compound; case; theory; remark; result
substitutional N at the O site near the interface between SiO2 and the polar faces of 4H-SiC; 0.9 Å into the amorphous SiO2 from interface 1, the Si face, (0001), of 4H-SiC against SiO2, at a site bonded to 2 Si; HSE06; "one site in one model; one charge is only metastable; its rebonding leaves an atom further out short of a bond; not converged with the cell's size; this method missed its lab check"; "optical transition level for charge +2 → +1 above E_V of 4H-SiC 0.41 eV; relaxation energy after the vertical transition from charge +2 to +1 0.72 eV; mass-weighted displacement ΔQ between charge states +2 and +1 1.4 amu^½ Å"
amorphous InGaZnO4 generated with a cooling rate of 3 K/ps; "O atom (neighbours Zn at 1.94 Å (which has 4 O), Zn at 2.03 Å (4 O), Zn at 2.11 Å (4 O), In at 2.13 Å (6 O); 3.46 Å from the defect) at an O vacancy (charge +2; the missing O was bonded to 2 In and 2 Zn; nearest metals Zn at 2.1 Å, In at 2.2 Å, In at 2.3 Å, Zn at 2.5 Å and Ga at 2.7 Å)"; r2SCAN with half a core hole; "such values missed their lab check; a learned potential made the glass; includes a lasting rearrangement of the glass"; "change in oxygen K-edge X-ray absorption onset energy from that of the same atom without the defect 0.39 eV; centre-of-gravity shift of the O K-edge absorption spectrum with respect to the same atom in the defect-free cell -0.10 eV"